Relaxed structures from a DFT study of the etch step (*O)SiF3 + HF(g) + NH3(g) → *OH + NH3(g) + SiF4(g) (HF breaking the last Si-O back bond, with NH3 as the proton's relay; once the site has reacted with 1 HF) on amorphous SiO2 with 4.1 OH per nm²

They can include metastable forms and reference structures, such as a clean host or a free molecule. Learned potentials proposed many of the starting structures, and made any amorphous part.

A slab (F4H15NO58Si29), relaxed in r2SCAN+rVV10 with the first 34 atoms held:
107
Lattice="12.0481 0 0 -0.1842 12.0409 0 0 0 27.5" pbc="T T F"
H 6.495 8.504 6
H 1.397 2.37 6.221
H 5.891 4.253 6.189
H 11.44 11.547 6.235
O 0.269 11.591 6.618
O 0.771 2.226 6.933
O 8.161 3.645 7.092
H 10.633 4.226 7.212
Si 6.606 3.958 7.436
Si 6.571 8.685 7.449
Si 0.771 0.764 7.654
O 7.192 10.182 7.743
H 2.94 4.14 7.884
Si 9.444 3.98 8.027
O 5.941 2.668 8.148
O 7.549 7.546 8.092
O 5.076 8.57 8.086
O 2.237 0.405 8.21
O 6.488 5.182 8.481
O 9.145 0.083 8.704
O 11.695 0.874 8.784
O 9.067 5.368 8.81
O 3.884 10.753 8.875
O 9.703 2.679 8.951
Si 7.654 6.183 8.968
Si 7.948 10.878 9
Si 3.326 0.06 9.347
Si 10.2 1.178 9.301
Si 4.285 9.267 9.312
O 8.806 9.659 9.647
O 2.968 8.441 9.835
O 6.863 11.426 10.101
O 5.329 9.28 10.562
O 2.308 11.819 10.685
Si 3.018 4.295 9.329
O 3.011 5.889 9.475
O 4.471 1.163 9.659
Si 5.359 2.513 9.657
O 4.389 3.748 9.99
O 1.812 3.569 10.135
O 7.297 6.463 10.507
Si 2.837 7.025 10.58
O 6.553 2.616 10.765
O 10.349 1.115 10.903
Si 9.168 9.467 11.227
O 1.384 6.788 11.272
O 11.746 3.301 11.546
O 10.641 10.012 11.527
O 4.113 7.045 11.594
Si 1.319 3.314 11.66
O 8.997 7.949 11.73
Si 7.095 11.505 11.713
O 9.059 3.219 11.758
Si 10.476 2.382 11.91
Si 4.98 8.392 11.926
O 7.985 0.874 12.047
Si 7.628 2.443 11.956
Si 7.666 7.046 11.963
Si 1.984 0.279 12.132
O 8.11 10.325 12.103
O 1.947 1.913 12.212
O 0.299 11.803 12.349
O 6.407 7.917 12.534
O 1.75 4.58 12.606
Si 1.184 6.11 12.743
O 5.844 11.416 12.737
H 8.585 5.177 12.753
Si 11.379 10.616 12.833
O 4.049 9.272 12.904
O 7.971 5.869 13.029
O 2.726 11.602 13.248
O 10.711 1.874 13.408
O 7.13 2.855 13.443
O 11.744 6.054 13.411
O 0.177 9.371 13.423
O 1.934 7.211 13.69
O 10.305 11.29 13.86
Si 3.37 10.294 13.968
Si 1.132 8.472 14.378
Si 5.92 11.434 14.395
Si 10.302 0.745 14.499
H 7.518 9.842 14.512
Si 7.389 1.992 14.807
F 8.285 8.088 14.755
O 6.203 0.909 14.946
O 8.774 1.159 14.902
O 2.287 9.49 14.877
O 4.533 10.824 14.942
O 7.197 10.634 14.952
Si 11.589 6.251 15.05
O 9.992 6.2 15.362
O 0.132 7.739 15.431
O 11.246 0.794 15.794
Si 8.667 6.951 15.774
H 7.166 3.96 15.871
O 0.335 5.143 15.86
F 7.468 5.937 15.9
O 7.356 3.034 16.059
H 11.442 1.682 16.182
H 11.969 4.347 16.277
F 11.339 3.092 16.955
F 8.798 7.637 17.176
H 8.514 2.507 17.416
H 10.284 2.65 17.517
H 9.418 1.138 17.647
N 9.33 2.118 17.905
H 9.214 2.196 18.908

A slab (F3H11O58Si29), relaxed in r2SCAN+rVV10 with the first 34 atoms held:
101
Lattice="12.0481 0 0 -0.1842 12.0409 0 0 0 27.5" pbc="T T F"
H 6.495 8.504 6
H 1.397 2.37 6.221
H 5.891 4.253 6.189
H 11.44 11.547 6.235
O 0.269 11.591 6.618
O 0.771 2.226 6.933
O 8.161 3.645 7.092
H 10.633 4.226 7.212
Si 6.606 3.958 7.436
Si 6.571 8.685 7.449
Si 0.771 0.764 7.654
O 7.192 10.182 7.743
H 2.94 4.14 7.884
Si 9.444 3.98 8.027
O 5.941 2.668 8.148
O 7.549 7.546 8.092
O 5.076 8.57 8.086
O 2.237 0.405 8.21
O 6.488 5.182 8.481
O 9.145 0.083 8.704
O 11.695 0.874 8.784
O 9.067 5.368 8.81
O 3.884 10.753 8.875
O 9.703 2.679 8.951
Si 7.654 6.183 8.968
Si 7.948 10.878 9
Si 3.326 0.06 9.347
Si 10.2 1.178 9.301
Si 4.285 9.267 9.312
O 8.806 9.659 9.647
O 2.968 8.441 9.835
O 6.863 11.426 10.101
O 5.329 9.28 10.562
O 2.308 11.819 10.685
Si 3.025 4.295 9.327
O 3.026 5.889 9.466
O 4.471 1.163 9.659
Si 5.364 2.511 9.659
O 4.392 3.745 9.992
O 1.815 3.576 10.133
O 7.293 6.462 10.506
Si 2.844 7.022 10.571
O 6.557 2.613 10.763
O 10.357 1.121 10.904
Si 9.157 9.467 11.231
O 1.385 6.777 11.251
O 11.74 3.314 11.532
O 4.112 7.044 11.595
O 10.626 10.017 11.552
Si 1.313 3.313 11.652
O 8.993 7.946 11.726
Si 7.09 11.51 11.716
O 9.054 3.22 11.773
Si 10.473 2.392 11.906
Si 4.98 8.392 11.925
O 7.998 0.873 12.027
Si 7.619 2.437 11.967
Si 7.663 7.042 11.963
Si 1.982 0.274 12.132
O 8.096 10.321 12.105
O 1.93 1.909 12.208
O 0.302 11.785 12.352
O 6.405 7.916 12.533
O 1.738 4.574 12.611
H 8.548 5.15 12.746
Si 1.18 6.108 12.721
O 5.84 11.437 12.743
O 4.046 9.272 12.901
Si 11.371 10.617 12.854
O 7.965 5.866 13.028
O 2.722 11.601 13.25
O 10.743 1.891 13.404
O 7.104 2.842 13.441
O 11.73 6.052 13.379
O 0.146 9.361 13.461
O 1.925 7.209 13.669
O 10.328 11.315 13.899
Si 3.375 10.295 13.968
Si 1.135 8.462 14.381
Si 5.919 11.456 14.406
Si 10.273 0.786 14.489
H 7.48 9.833 14.516
F 8.308 8.123 14.71
O 8.743 1.144 14.839
Si 7.374 2.016 14.838
O 2.286 9.484 14.872
O 7.193 10.642 14.947
O 4.532 10.826 14.942
O 6.188 0.924 14.964
Si 11.558 6.255 15.009
O 9.973 6.219 15.326
O 0.158 7.696 15.443
O 11.24 1.035 15.766
H 0.016 4.186 15.758
O 0.282 5.106 15.832
Si 8.661 6.998 15.755
H 7.133 3.968 15.907
F 7.445 6.019 15.901
O 7.4 3.057 16.061
H 11.103 0.524 16.565
F 8.847 7.714 17.132

A slab (F4H15NO58Si29), relaxed in r2SCAN+rVV10 with the first 34 atoms held:
107
Lattice="12.0481 0 0 -0.1842 12.0409 0 0 0 27.5" pbc="T T F"
H 6.495 8.504 6
H 1.397 2.37 6.221
H 5.891 4.253 6.189
H 11.44 11.547 6.235
O 0.269 11.591 6.618
O 0.771 2.226 6.933
O 8.161 3.645 7.092
H 10.633 4.226 7.212
Si 6.606 3.958 7.436
Si 6.571 8.685 7.449
Si 0.771 0.764 7.654
O 7.192 10.182 7.743
H 2.94 4.14 7.884
Si 9.444 3.98 8.027
O 5.941 2.668 8.148
O 7.549 7.546 8.092
O 5.076 8.57 8.086
O 2.237 0.405 8.21
O 6.488 5.182 8.481
O 9.145 0.083 8.704
O 11.695 0.874 8.784
O 9.067 5.368 8.81
O 3.884 10.753 8.875
O 9.703 2.679 8.951
Si 7.654 6.183 8.968
Si 7.948 10.878 9
Si 3.326 0.06 9.347
Si 10.2 1.178 9.301
Si 4.285 9.267 9.312
O 8.806 9.659 9.647
O 2.968 8.441 9.835
O 6.863 11.426 10.101
O 5.329 9.28 10.562
O 2.308 11.819 10.685
Si 3.014 4.3 9.332
O 3 5.893 9.485
O 4.471 1.165 9.66
Si 5.359 2.516 9.66
O 4.387 3.751 9.988
O 1.81 3.58 10.146
O 7.298 6.483 10.5
Si 2.833 7.03 10.59
O 6.546 2.621 10.779
O 10.351 1.109 10.902
Si 9.177 9.466 11.223
O 1.384 6.795 11.294
O 10.656 10.005 11.508
O 11.741 3.294 11.55
O 4.112 7.048 11.6
Si 1.313 3.319 11.669
O 8.994 7.956 11.748
Si 7.101 11.51 11.705
O 9.06 3.214 11.763
Si 10.472 2.373 11.913
Si 4.98 8.396 11.929
O 7.992 0.875 12.036
Si 7.628 2.445 11.966
Si 7.659 7.048 11.967
Si 1.995 0.285 12.135
O 8.136 10.345 12.107
O 1.953 1.92 12.215
O 0.307 11.811 12.349
O 6.407 7.924 12.534
O 1.722 4.583 12.627
O 5.856 11.41 12.73
H 8.65 5.249 12.814
Si 1.172 6.119 12.766
Si 11.401 10.606 12.811
O 4.039 9.282 12.894
O 7.938 5.865 13.021
O 2.741 11.616 13.254
O 10.709 1.856 13.407
O 11.727 6.082 13.435
O 0.219 9.367 13.378
O 7.146 2.815 13.469
O 1.938 7.205 13.718
O 10.315 11.257 13.846
Si 3.381 10.302 13.97
H 7.905 10.286 14.298
Si 1.149 8.489 14.377
Si 5.948 11.371 14.387
Si 10.337 0.715 14.499
Si 7.422 1.93 14.816
O 8.798 1.082 14.902
O 2.296 9.508 14.882
O 7.151 10.42 14.881
O 4.553 10.802 14.949
O 6.244 0.842 14.955
Si 11.542 6.335 15.063
O 9.929 6.374 15.326
O 0.127 7.803 15.435
O 11.308 0.756 15.768
H 7.08 3.869 15.876
O 0.239 5.25 15.946
F 7.449 5.831 15.934
O 7.405 2.98 16.065
H 11.457 1.644 16.174
H 11.912 4.387 16.257
Si 8.822 6.396 16.456
F 11.342 3.08 16.833
F 8.569 7.83 17.018
H 8.539 2.748 17.466
H 10.3 2.855 17.536
F 9.212 5.465 17.671
N 9.331 2.586 18.104
H 9.349 1.61 18.377
H 9.227 3.17 18.926

A slab (F3H11O58Si29), relaxed in r2SCAN+rVV10 with the first 34 atoms held:
101
Lattice="12.0481 0 0 -0.1842 12.0409 0 0 0 27.5" pbc="T T F"
H 6.495 8.504 6
H 1.397 2.37 6.221
H 5.891 4.253 6.189
H 11.44 11.547 6.235
O 0.269 11.591 6.618
O 0.771 2.226 6.933
O 8.161 3.645 7.092
H 10.633 4.226 7.212
Si 6.606 3.958 7.436
Si 6.571 8.685 7.449
Si 0.771 0.764 7.654
O 7.192 10.182 7.743
H 2.94 4.14 7.884
Si 9.444 3.98 8.027
O 5.941 2.668 8.148
O 7.549 7.546 8.092
O 5.076 8.57 8.086
O 2.237 0.405 8.21
O 6.488 5.182 8.481
O 9.145 0.083 8.704
O 11.695 0.874 8.784
O 9.067 5.368 8.81
O 3.884 10.753 8.875
O 9.703 2.679 8.951
Si 7.654 6.183 8.968
Si 7.948 10.878 9
Si 3.326 0.06 9.347
Si 10.2 1.178 9.301
Si 4.285 9.267 9.312
O 8.806 9.659 9.647
O 2.968 8.441 9.835
O 6.863 11.426 10.101
O 5.329 9.28 10.562
O 2.308 11.819 10.685
Si 3.026 4.295 9.327
O 3.027 5.89 9.467
O 4.471 1.163 9.659
Si 5.364 2.51 9.659
O 4.392 3.745 9.992
O 1.816 3.578 10.133
O 7.292 6.46 10.505
Si 2.844 7.023 10.573
O 6.558 2.612 10.762
O 10.359 1.121 10.904
Si 9.157 9.466 11.23
O 1.386 6.775 11.252
O 11.741 3.315 11.532
O 4.112 7.046 11.596
O 10.625 10.015 11.552
Si 1.313 3.313 11.652
O 8.994 7.944 11.721
Si 7.091 11.511 11.715
O 9.055 3.219 11.773
Si 10.475 2.392 11.906
Si 4.982 8.393 11.927
O 8.003 0.872 12.024
Si 7.621 2.436 11.966
Si 7.663 7.041 11.962
Si 1.982 0.274 12.132
O 8.096 10.319 12.107
O 1.93 1.909 12.208
O 0.302 11.785 12.352
O 6.407 7.915 12.532
O 1.739 4.574 12.612
H 8.553 5.152 12.748
Si 1.181 6.108 12.723
O 5.843 11.442 12.744
O 4.05 9.276 12.902
Si 11.372 10.616 12.853
O 7.966 5.866 13.027
O 2.723 11.601 13.25
O 10.745 1.89 13.404
O 7.102 2.838 13.439
O 11.732 6.052 13.383
O 0.148 9.362 13.46
O 1.928 7.209 13.671
O 10.326 11.313 13.896
Si 3.376 10.298 13.969
Si 1.138 8.463 14.381
H 7.538 9.887 14.444
Si 5.92 11.457 14.409
Si 10.275 0.784 14.488
F 8.37 8.154 14.655
O 8.745 1.141 14.836
Si 7.377 2.015 14.837
O 2.288 9.485 14.872
O 7.186 10.626 14.946
O 4.53 10.834 14.944
O 6.191 0.924 14.971
Si 11.56 6.257 15.012
O 9.975 6.222 15.333
O 0.16 7.699 15.443
Si 8.678 7.044 15.73
O 11.24 1.033 15.766
H 0.018 4.191 15.769
O 0.286 5.111 15.836
H 7.121 3.966 15.905
F 7.44 6.097 15.888
O 7.413 3.063 16.055
H 11.111 0.511 16.559
F 8.872 7.788 17.092

A slab (F4H15NO58Si29), relaxed in r2SCAN+rVV10 with the first 34 atoms held:
107
Lattice="12.0481 0 0 -0.1842 12.0409 0 0 0 27.5" pbc="T T F"
H 6.495 8.504 6
H 1.397 2.37 6.221
H 5.891 4.253 6.189
H 11.44 11.547 6.235
O 0.269 11.591 6.618
O 0.771 2.226 6.933
O 8.161 3.645 7.092
H 10.633 4.226 7.212
Si 6.606 3.958 7.436
Si 6.571 8.685 7.449
Si 0.771 0.764 7.654
O 7.192 10.182 7.743
H 2.94 4.14 7.884
Si 9.444 3.98 8.027
O 5.941 2.668 8.148
O 7.549 7.546 8.092
O 5.076 8.57 8.086
O 2.237 0.405 8.21
O 6.488 5.182 8.481
O 9.145 0.083 8.704
O 11.695 0.874 8.784
O 9.067 5.368 8.81
O 3.884 10.753 8.875
O 9.703 2.679 8.951
Si 7.654 6.183 8.968
Si 7.948 10.878 9
Si 3.326 0.06 9.347
Si 10.2 1.178 9.301
Si 4.285 9.267 9.312
O 8.806 9.659 9.647
O 2.968 8.441 9.835
O 6.863 11.426 10.101
O 5.329 9.28 10.562
O 2.308 11.819 10.685
Si 3.011 4.294 9.331
O 3.001 5.888 9.484
O 4.473 1.164 9.663
Si 5.362 2.518 9.662
O 4.381 3.747 9.988
O 1.804 3.569 10.139
O 7.285 6.445 10.508
Si 2.839 7.028 10.585
O 6.549 2.643 10.773
O 10.361 1.116 10.903
Si 9.169 9.465 11.225
O 1.389 6.79 11.288
O 10.644 9.994 11.543
O 11.735 3.301 11.56
O 4.115 7.051 11.599
Si 1.308 3.306 11.66
O 8.995 7.939 11.681
Si 7.104 11.518 11.707
O 9.06 3.213 11.81
Si 10.473 2.369 11.928
Si 4.989 8.394 11.928
O 7.997 0.886 11.979
Si 7.612 2.448 11.978
Si 7.667 7.043 11.955
Si 1.989 0.272 12.133
O 8.123 10.338 12.116
O 1.933 1.904 12.215
O 0.318 11.763 12.344
O 6.42 7.93 12.526
O 1.736 4.566 12.619
H 8.586 5.199 12.83
Si 1.189 6.1 12.75
Si 11.412 10.575 12.841
O 5.868 11.44 12.754
O 4.062 9.281 12.907
O 7.977 5.91 13.057
O 2.735 11.602 13.251
O 10.756 1.834 13.415
O 11.742 6.053 13.423
O 0.201 9.315 13.416
O 7.087 2.805 13.461
O 1.957 7.177 13.709
O 10.396 11.253 13.916
Si 3.376 10.295 13.971
H 7.723 10.135 14.309
Si 1.167 8.445 14.388
F 8.813 8.45 14.424
Si 5.9 11.451 14.407
Si 10.276 0.718 14.494
O 8.691 0.961 14.683
Si 7.409 1.961 14.832
O 2.299 9.483 14.882
O 6.184 0.9 15.007
Si 11.553 6.283 15.048
O 7.109 10.507 14.955
O 4.519 10.837 14.959
O 9.966 6.329 15.377
O 0.182 7.717 15.465
Si 8.825 7.411 15.612
H -0.058 4.214 15.846
F 7.417 6.783 15.804
O 11.045 0.908 15.891
O 0.233 5.128 15.897
O 7.593 2.974 16.052
H 10.479 1.263 16.619
H 7.962 11.036 16.57
H 8.147 2.598 16.773
F 9.124 8.276 16.898
N 8.373 11.259 17.486
H 8.85 0.375 17.569
F 9.202 1.558 17.612
H 9.194 10.673 17.602
H 7.702 11 18.201

A slab (F3H11O58Si29), relaxed in r2SCAN+rVV10 with the first 34 atoms held:
101
Lattice="12.0481 0 0 -0.1842 12.0409 0 0 0 27.5" pbc="T T F"
H 6.495 8.504 6
H 1.397 2.37 6.221
H 5.891 4.253 6.189
H 11.44 11.547 6.235
O 0.269 11.591 6.618
O 0.771 2.226 6.933
O 8.161 3.645 7.092
H 10.633 4.226 7.212
Si 6.606 3.958 7.436
Si 6.571 8.685 7.449
Si 0.771 0.764 7.654
O 7.192 10.182 7.743
H 2.94 4.14 7.884
Si 9.444 3.98 8.027
O 5.941 2.668 8.148
O 7.549 7.546 8.092
O 5.076 8.57 8.086
O 2.237 0.405 8.21
O 6.488 5.182 8.481
O 9.145 0.083 8.704
O 11.695 0.874 8.784
O 9.067 5.368 8.81
O 3.884 10.753 8.875
O 9.703 2.679 8.951
Si 7.654 6.183 8.968
Si 7.948 10.878 9
Si 3.326 0.06 9.347
Si 10.2 1.178 9.301
Si 4.285 9.267 9.312
O 8.806 9.659 9.647
O 2.968 8.441 9.835
O 6.863 11.426 10.101
O 5.329 9.28 10.562
O 2.308 11.819 10.685
Si 3.023 4.296 9.329
O 3.018 5.889 9.475
O 4.471 1.163 9.66
Si 5.364 2.512 9.661
O 4.392 3.747 9.991
O 1.817 3.573 10.138
O 7.283 6.446 10.507
Si 2.844 7.025 10.58
O 6.55 2.612 10.776
O 10.361 1.117 10.904
Si 9.168 9.46 11.224
O 1.388 6.778 11.269
O 11.739 3.311 11.537
O 10.639 10.001 11.548
O 4.116 7.048 11.597
Si 1.312 3.31 11.656
O 8.998 7.933 11.678
Si 7.099 11.508 11.71
O 9.055 3.217 11.77
Si 10.471 2.389 11.905
Si 4.988 8.394 11.929
O 8.003 0.871 12.022
Si 7.622 2.437 11.974
Si 7.666 7.042 11.956
Si 1.986 0.27 12.135
O 8.118 10.327 12.109
O 1.926 1.904 12.213
O 0.31 11.771 12.362
O 6.42 7.929 12.524
O 1.732 4.569 12.62
Si 1.182 6.106 12.738
O 5.856 11.426 12.743
H 8.593 5.204 12.827
O 4.05 9.276 12.901
Si 11.386 10.593 12.851
O 7.971 5.904 13.052
O 2.732 11.601 13.252
O 10.736 1.883 13.405
O 11.736 6.056 13.409
O 7.126 2.821 13.461
O 0.16 9.34 13.461
O 1.942 7.198 13.685
O 10.338 11.289 13.899
Si 3.38 10.293 13.971
H 7.763 10.117 14.302
Si 1.154 8.453 14.39
F 8.887 8.466 14.434
Si 5.927 11.413 14.404
Si 10.288 0.762 14.48
O 8.75 1.09 14.831
Si 7.382 1.975 14.837
O 2.292 9.489 14.878
O 7.143 10.503 14.93
O 6.2 0.881 14.973
Si 11.551 6.273 15.038
O 4.531 10.824 14.953
O 9.968 6.314 15.373
O 0.188 7.7 15.467
Si 8.865 7.439 15.633
O 11.246 1.014 15.764
H -0.031 4.189 15.769
F 7.441 6.837 15.803
O 0.239 5.105 15.866
O 7.369 3.074 16.013
H 11.304 0.339 16.441
H 7.39 2.778 16.924
F 9.205 8.256 16.926

A slab (F4H15NO58Si29), relaxed in r2SCAN+rVV10 with the first 34 atoms held:
107
Lattice="12.0481 0 0 -0.1842 12.0409 0 0 0 27.5" pbc="T T F"
H 6.495 8.504 6
H 1.397 2.37 6.221
H 5.891 4.253 6.189
H 11.44 11.547 6.235
O 0.269 11.591 6.618
O 0.771 2.226 6.933
O 8.161 3.645 7.092
H 10.633 4.226 7.212
Si 6.606 3.958 7.436
Si 6.571 8.685 7.449
Si 0.771 0.764 7.654
O 7.192 10.182 7.743
H 2.94 4.14 7.884
Si 9.444 3.98 8.027
O 5.941 2.668 8.148
O 7.549 7.546 8.092
O 5.076 8.57 8.086
O 2.237 0.405 8.21
O 6.488 5.182 8.481
O 9.145 0.083 8.704
O 11.695 0.874 8.784
O 9.067 5.368 8.81
O 3.884 10.753 8.875
O 9.703 2.679 8.951
Si 7.654 6.183 8.968
Si 7.948 10.878 9
Si 3.326 0.06 9.347
Si 10.2 1.178 9.301
Si 4.285 9.267 9.312
O 8.806 9.659 9.647
O 2.968 8.441 9.835
O 6.863 11.426 10.101
O 5.329 9.28 10.562
O 2.308 11.819 10.685
Si 3.007 4.302 9.334
O 2.995 5.895 9.481
O 4.471 1.164 9.658
Si 5.356 2.517 9.661
O 4.38 3.75 9.987
O 1.799 3.595 10.154
O 7.299 6.482 10.499
Si 2.834 7.03 10.592
O 6.531 2.612 10.794
O 10.334 1.115 10.904
Si 9.188 9.469 11.219
O 1.389 6.801 11.302
O 10.662 10.021 11.501
O 11.723 3.298 11.552
O 4.124 7.038 11.59
Si 1.297 3.33 11.675
O 9.005 7.96 11.741
Si 7.099 11.496 11.703
O 9.031 3.208 11.781
Si 10.455 2.378 11.918
Si 4.988 8.387 11.925
Si 7.601 2.432 11.993
Si 7.676 7.046 11.96
Si 2 0.294 12.136
O 7.971 0.864 12.063
O 8.144 10.34 12.105
O 1.947 1.929 12.212
O 0.314 11.821 12.364
O 6.418 7.915 12.534
O 1.693 4.592 12.642
H 8.597 5.147 12.651
O 5.849 11.356 12.714
Si 1.164 6.139 12.78
Si 11.401 10.615 12.813
O 4.03 9.267 12.88
O 8.005 5.839 12.978
O 2.765 11.629 13.245
O 10.704 1.848 13.404
O 0.219 9.374 13.369
O 7.107 2.795 13.495
O 11.723 6.14 13.451
O 1.947 7.223 13.722
O 10.305 11.262 13.844
Si 3.387 10.3 13.954
H 7.875 10.183 14.229
Si 1.157 8.509 14.375
Si 5.956 11.322 14.367
Si 10.327 0.718 14.498
Si 7.39 1.898 14.835
F 9.259 4.123 14.825
O 6.227 0.793 14.921
O 8.798 1.109 14.94
O 2.294 9.535 14.874
O 7.188 10.413 14.864
O 4.568 10.756 14.943
Si 11.524 6.412 15.082
O 9.917 6.539 15.362
O 0.149 7.855 15.456
Si 8.915 5.36 15.743
F 7.41 5.775 15.681
O 11.301 0.753 15.768
O 0.191 5.297 15.955
H 11.531 1.648 16.128
O 7.283 2.847 16.165
H 6.483 3.372 16.259
H 11.918 4.409 16.257
F 11.476 3.054 16.839
F 9.144 4.901 17.236
H 8.647 2.477 17.463
H 10.418 2.647 17.453
H 9.583 1.136 17.741
N 9.498 2.133 17.918
H 9.445 2.304 18.915

A slab (F3H11O58Si29), relaxed in r2SCAN+rVV10 with the first 34 atoms held:
101
Lattice="12.0481 0 0 -0.1842 12.0409 0 0 0 27.5" pbc="T T F"
H 6.495 8.504 6
H 1.397 2.37 6.221
H 5.891 4.253 6.189
H 11.44 11.547 6.235
O 0.269 11.591 6.618
O 0.771 2.226 6.933
O 8.161 3.645 7.092
H 10.633 4.226 7.212
Si 6.606 3.958 7.436
Si 6.571 8.685 7.449
Si 0.771 0.764 7.654
O 7.192 10.182 7.743
H 2.94 4.14 7.884
Si 9.444 3.98 8.027
O 5.941 2.668 8.148
O 7.549 7.546 8.092
O 5.076 8.57 8.086
O 2.237 0.405 8.21
O 6.488 5.182 8.481
O 9.145 0.083 8.704
O 11.695 0.874 8.784
O 9.067 5.368 8.81
O 3.884 10.753 8.875
O 9.703 2.679 8.951
Si 7.654 6.183 8.968
Si 7.948 10.878 9
Si 3.326 0.06 9.347
Si 10.2 1.178 9.301
Si 4.285 9.267 9.312
O 8.806 9.659 9.647
O 2.968 8.441 9.835
O 6.863 11.426 10.101
O 5.329 9.28 10.562
O 2.308 11.819 10.685
Si 3.017 4.301 9.33
O 3.026 5.896 9.462
O 4.471 1.162 9.657
Si 5.36 2.512 9.661
O 4.382 3.742 9.991
O 1.802 3.608 10.154
O 7.295 6.483 10.498
Si 2.848 7.023 10.574
O 6.541 2.608 10.781
O 10.338 1.114 10.904
Si 9.172 9.469 11.226
O 1.39 6.78 11.255
O 11.717 3.297 11.541
O 10.64 10.027 11.532
O 4.122 7.037 11.589
Si 1.29 3.325 11.666
O 8.997 7.957 11.743
Si 7.088 11.502 11.707
O 9.029 3.204 11.796
Si 10.451 2.375 11.92
Si 4.986 8.387 11.926
Si 7.594 2.428 11.996
Si 7.669 7.04 11.963
Si 1.995 0.287 12.135
O 7.979 0.863 12.051
O 8.12 10.334 12.11
O 1.935 1.925 12.21
O 0.312 11.806 12.358
O 6.414 7.913 12.535
O 1.669 4.587 12.648
H 8.569 5.128 12.657
Si 1.148 6.14 12.732
O 5.835 11.386 12.719
Si 11.385 10.626 12.837
O 4.026 9.265 12.88
O 7.989 5.832 12.978
O 2.747 11.616 13.25
O 10.729 1.857 13.41
O 11.686 6.149 13.366
O 0.174 9.374 13.421
O 7.066 2.798 13.476
O 1.92 7.219 13.682
O 10.324 11.306 13.879
Si 3.379 10.291 13.958
H 7.821 10.172 14.214
Si 1.142 8.49 14.378
Si 5.934 11.361 14.379
Si 10.266 0.76 14.508
F 9.279 4.103 14.809
O 6.176 0.83 14.938
O 8.741 1.138 14.88
Si 7.337 1.945 14.855
O 2.287 9.508 14.871
O 7.179 10.465 14.868
O 4.551 10.763 14.943
Si 11.476 6.389 14.992
O 9.895 6.512 15.331
H 0.063 4.273 15.444
O 0.157 7.772 15.453
F 7.428 5.753 15.729
O 11.204 0.878 15.819
O 0.106 5.162 15.804
Si 8.922 5.311 15.769
O 7.277 2.917 16.145
H 6.421 3.253 16.42
H 10.826 1.256 16.615
F 9.249 4.854 17.232
